Calculated properties

At the SCAN+rVV10 level, Mn1 P2 Sr1 V1 (I-4m2, No. 119) (remark: doubtful: it includes the strain energy of another functional's geometry) shows a heat of formation of -0.94 eV/atom.
At the PBEsol level, Mo6C5 (C2/m) shows a heat of formation of -0.04 eV/atom.